Calculated properties

* C6H4BClFIO2 (P-1, triclinic): r²SCAN+rVV10 2p-projected electron count per C site in the occupied bands 2.7, normalized first moment of the occupied C 2p projected density of states about the VBM -4.53 eV, 1s-projected electron count per H site in the occupied bands 0.6, normalized first moment of the occupied H 1s projected density of states about the VBM -5.87 eV, 2p-projected electron count per B site in the occupied bands 1.3, normalized first moment of the occupied B 2p projected density of states about the VBM -4.84 eV
* Rb2CdPu3O12 (P-1): r²SCAN+U 4p-projected electron count per Rb site in the occupied bands 6.0, normalized first moment of the occupied Rb 4p projected density of states about the VBM -9.97 eV, 4d-projected electron count per Cd site in the occupied bands 9.9, normalized first moment of the occupied Cd 4d projected density of states about the VBM -6.97 eV, 6d-projected electron count per Pu site in the occupied bands 1.6, normalized first moment of the occupied Pu 6d projected density of states about the VBM -3.73 eV
* C10H10Cl6CoN2 (P-1, triclinic): r²SCAN+rVV10 2p-projected electron count per C site in the occupied bands 2.4, normalized first moment of the occupied C 2p projected density of states about the VBM -6.21 eV, 3p-projected electron count per Cl site in the occupied bands 5.4, normalized first moment of the occupied Cl 3p projected density of states about the VBM -3.02 eV
* Zn5CoY6 (Immm, orthorhombic): r2SCAN 4d-projected electron count per Y site in the occupied bands 2.5, barycentre of the filled part of the Y 4d band referenced to the Fermi energy -1.73 eV, 3d-projected electron count per Co site in the occupied bands 7.8, barycentre of the filled part of the Co 3d band referenced to the Fermi energy -1.97 eV, 3d-projected electron count per Zn site in the occupied bands 9.9, barycentre of the filled part of the Zn 3d band referenced to the Fermi energy -7.21 eV
* CdRb2SbH (P21/m, monoclinic): r²SCAN+rVV10 4p-projected electron count per Rb site in the occupied bands 6.0, normalized first moment of the occupied Rb 4p projected density of states about the VBM -11.71 eV, 4d-projected electron count per Cd site in the occupied bands 10, normalized first moment of the occupied Cd 4d projected density of states about the VBM -8.59 eV, 5s-projected electron count per Sb site in the occupied bands 1.8, normalized first moment of the occupied Sb 5s projected density of states about the VBM -7.91 eV
* ZnAuNi6N2 (Fm-3m, cubic): r2SCAN 2p-projected electron count per N site in the occupied bands 4.3, barycentre of the filled part of the N 2p band referenced to the Fermi energy -6.62 eV
* ordered Hf0.5Zr1.5Sn (P-4m2, tetragonal): r2SCAN 5p-projected electron count per Sn site in the occupied bands 3.1, barycentre of the filled part of the Sn 5p band referenced to the Fermi energy -2.65 eV
* RhTl4SbCl12 (P4/mmm, tetragonal): r²SCAN+rVV10 6s-projected electron count per Tl site in the occupied bands 2.0, normalized first moment of the occupied Tl 6s projected density of states about the VBM -3.55 eV, 6p-projected electron count per Tl site in the occupied bands 0.7, 4d-projected electron count per Rh site in the occupied bands 7.6, normalized first moment of the occupied Rh 4d projected density of states about the VBM -2.05 eV, 5s-projected electron count per Sb site in the occupied bands 0.9
* SnKO2 (P-1, triclinic): r2SCAN 2p-projected electron count per O site in the occupied bands 5.1, normalized first moment of the occupied O 2p projected density of states about the VBM -2.42 eV
* Cr3Ta3C (Fd-3m, cubic): r2SCAN 5d-projected electron count per Ta site in the occupied bands 3.9, barycentre of the filled part of the Ta 5d band referenced to the Fermi energy -2.78 eV, 3d-projected electron count per Cr site in the occupied bands 5.1, barycentre of the filled part of the Cr 3d band referenced to the Fermi energy -2.03 eV, 2p-projected electron count per C site in the occupied bands 3.3, barycentre of the filled part of the C 2p band referenced to the Fermi energy -4.64 eV
* Fe4Pd15Sb (P4/mmm): r2SCAN 3d-projected electron count per Fe site in the occupied bands 6.3, barycentre of the filled part of the Fe 3d band referenced to the Fermi energy -4.18 eV, 4d-projected electron count per Pd site in the occupied bands 9.3, barycentre of the filled part of the Pd 4d band referenced to the Fermi energy -2.98 eV, 5s-projected electron count per Sb site in the occupied bands 1.6, barycentre of the filled part of the Sb 5s band referenced to the Fermi energy -9.97 eV
* GdTeO3F (P21/m, monoclinic): r2SCAN 5p-projected electron count per Te site in the occupied bands 1.9, normalized first moment of the occupied Te 5p projected density of states about the VBM -3.90 eV, 2p-projected electron count per O site in the occupied bands 4.9, normalized first moment of the occupied O 2p projected density of states about the VBM -2.27 eV, 2p-projected electron count per F site in the occupied bands 5.6, normalized first moment of the occupied F 2p projected density of states about the VBM -3.47 eV
* Sc5IrPt2 (Pbam): r2SCAN 3d-projected electron count per Sc site in the occupied bands 1.8, barycentre of the filled part of the Sc 3d band referenced to the Fermi energy -2.26 eV, 5d-projected electron count per Ir site in the occupied bands 8.2, barycentre of the filled part of the Ir 5d band referenced to the Fermi energy -3.02 eV, 5d-projected electron count per Pt site in the occupied bands 9.0, barycentre of the filled part of the Pt 5d band referenced to the Fermi energy -3.69 eV
* TiTe5 (Cm): r²SCAN+rVV10 3d-projected electron count per Ti site in the occupied bands 2.9, normalized first moment of the occupied Ti 3d projected density of states about the VBM -2.16 eV, 5s-projected electron count per Te site in the occupied bands 1.9, normalized first moment of the occupied Te 5s projected density of states about the VBM -11.44 eV, 5p-projected electron count per Te site in the occupied bands 4.1, normalized first moment of the occupied Te 5p projected density of states about the VBM -3.16 eV
* SnAu2Mg4 (R-3m, rhombohedral): r2SCAN 5d-projected electron count per Au site in the occupied bands 9.8, barycentre of the filled part of the Au 5d band referenced to the Fermi energy -5.16 eV, 5s-projected electron count per Sn site in the occupied bands 1.8, barycentre of the filled part of the Sn 5s band referenced to the Fermi energy -7.47 eV, 5p-projected electron count per Sn site in the occupied bands 4.0, barycentre of the filled part of the Sn 5p band referenced to the Fermi energy -2.90 eV
* ZnSrAsBr (R-3m, rhombohedral): r²SCAN+rVV10 3d-projected electron count per Zn site in the occupied bands 10, normalized first moment of the occupied Zn 3d projected density of states about the VBM -6.97 eV, 4s-projected electron count per As site in the occupied bands 1.8, normalized first moment of the occupied As 4s projected density of states about the VBM -10.55 eV, 4p-projected electron count per As site in the occupied bands 4.8, normalized first moment of the occupied As 4p projected density of states about the VBM -2.27 eV
* V3Zn2MgO8 (C2/m, monoclinic): r²SCAN+U 3d-projected electron count per Zn site in the occupied bands 9.9, normalized first moment of the occupied Zn 3d projected density of states about the VBM -5.92 eV, 3d-projected electron count per V site in the occupied bands 3.0, normalized first moment of the occupied V 3d projected density of states about the VBM -2.93 eV, 2p-projected electron count per O site in the occupied bands 5.2, normalized first moment of the occupied O 2p projected density of states about the VBM -4.41 eV
* PuU2LiS4 (P2/m, monoclinic): r2SCAN 3p-projected electron count per S site in the occupied bands 4.4, barycentre of the filled part of the S 3p band referenced to the Fermi energy -4.48 eV
* Sn2Fe3Li5O10 (P-1, triclinic): r²SCAN+U 2p-projected electron count per O site in the occupied bands 5.2, normalized first moment of the occupied O 2p projected density of states about the VBM -3.91 eV
* HfNbCAs (P63mc): r2SCAN 5d-projected electron count per Hf site in the occupied bands 3.0, 4d-projected electron count per Nb site in the occupied bands 4.1, barycentre of the filled part of the Nb 4d band referenced to the Fermi energy -3.29 eV, 2p-projected electron count per C site in the occupied bands 3.3, barycentre of the filled part of the C 2p band referenced to the Fermi energy -3.97 eV, 4s-projected electron count per As site in the occupied bands 1.5
* WO2 (P42/mnm, tetragonal): r²SCAN+U 5d-projected electron count per W site in the occupied bands 3.6, barycentre of the filled part of the W 5d band referenced to the Fermi energy -4.53 eV, 2p-projected electron count per O site in the occupied bands 5.0, barycentre of the filled part of the O 2p band referenced to the Fermi energy -5.62 eV
* Tutton salt Tl2Mn(SeO4)2·6H2O: r²SCAN+U 6s-projected electron count per Tl site in the occupied bands 2.0, normalized first moment of the occupied Tl 6s projected density of states about the VBM -3.50 eV, 6p-projected electron count per Tl site in the occupied bands 0.4, normalized first moment of the occupied Tl 6p projected density of states about the VBM -3.60 eV, 3d-projected electron count per Mn site in the occupied bands 5.2, normalized first moment of the occupied Mn 3d projected density of states about the VBM -1.91 eV
* BiSn2Sb (R-3m, rhombohedral): r²SCAN+rVV10 5s-projected electron count per Sn site in the occupied bands 1.6, barycentre of the filled part of the Sn 5s band referenced to the Fermi energy -6.85 eV, 5p-projected electron count per Sn site in the occupied bands 2.3, barycentre of the filled part of the Sn 5p band referenced to the Fermi energy -3.25 eV, 6s-projected electron count per Bi site in the occupied bands 1.8, barycentre of the filled part of the Bi 6s band referenced to the Fermi energy -10.84 eV
* MoNb4Ba7O20 (P3m1, trigonal): r2SCAN 5p-projected electron count per Ba site in the occupied bands 5.9, normalized first moment of the occupied Ba 5p projected density of states about the VBM -10.70 eV, 4d-projected electron count per Nb site in the occupied bands 2.7, normalized first moment of the occupied Nb 4d projected density of states about the VBM -3.19 eV, 4d-projected electron count per Mo site in the occupied bands 3.5, normalized first moment of the occupied Mo 4d projected density of states about the VBM -5.13 eV